Calculated properties

1. intermetallic MgYCu₄ (#216): HSE mean atomic volume 16 Å3/atom
2. InGa₆As₆Sb (#160), under 6 GPa pressure: PET-OMat-S (machine-learned potential) mean atomic volume 23 Å3/atom
3. intermetallic Fe₅Pt₂PdNi₂ (#123), biaxially strained by +2.4% in the (100) plane: GGA-PBEsol mean atomic volume 13 Å3/atom
4. Sn₃Sb₆Te₁₁Se (#8): r²SCAN+rVV10 mean atomic volume 32 Å3/atom